{"formula": "AgHg2PBr2", "sg": "I-42d", "xc": "HSE06", "calculated band gap [eV]": 1.87}
{"formula": "BaBC3N3", "sg": "R-3c", "case": "gap: HSE06, wavelength: 589, thickness: 500", "xc": "r²SCAN with independent particles and HSE06's gap, at long wavelengths", "long-wave refractive index by independent particles": 2.06, "long-wave birefringence by independent particles": 0.406}
{"formula": "LaGaSe2", "sg": "R-3m", "xc": "r²SCAN, of the electrons alone, at long wavelengths", "refractive index": 2.824, "birefringence": 0.003}
{"formula": "Li2MgSiS4", "sg": "Pmn21", "xc": "LDA", "reflectance at 58.4 nm by TDDFT [%]": 5.3, "reflectance at 30.4 nm by TDDFT [%]": 0.13, "depth of absorption at 58.4 nm by TDDFT [nm]": 25.4, "depth of absorption at 30.4 nm by TDDFT [nm]": 432.2}